1. cubic BaTiO<sub>3</sub> (#221), gap: own, wavelength: 248, period: 100, width: 30, height: 150: r2SCAN with the gap of VASP's r2SCAN, with independent particles film refractive index at 248 nm 1.75, optical constant k of the film at 248 nm 1.52
2. MgZr<sub>4</sub>N<sub>6</sub> (#12), gap: HSE06, wavelength: 248, period: 100, width: 30, height: 180: PBEsol with the gap of HSE06, with independent particles film refractive index at 248 nm 2.81, optical constant k of the film at 248 nm 1.59
3. delafossite CuRhO<sub>2</sub> (#166), gap: HSE06, wavelength: 248, period: 100, width: 30, height: 150: PBEsol with the gap of HSE06, with independent particles film refractive index at 248 nm 3.01, optical constant k of the film at 248 nm 1.62
4. Ga<sub>22</sub>O<sub>5</sub>Se<sub>23</sub> (#8), gap: HSE06, wavelength: 248, period: 100, width: 30, height: 150: r2SCAN with the gap of HSE06, with independent particles film refractive index at 248 nm 3.00, optical constant k of the film at 248 nm 1.51